- Al diffusion along the coincidence interface of Cu(111) with two sheets of graphene, near-coincidence match of 12:13 surface cells, in-plane rotation 16.1°, misfit accommodated by straining graphene -1.5% and -1.5%: RPBE+D4 (remark: the same calculation in r2SCAN missed its lab check; an idealized interface) E(substitutional Al) − E(most stable Al state there) 0.00 eV, relative energy of the substitutional Al–vacancy pair on Cu sites, referenced to the most stable Al state there 1.16 eV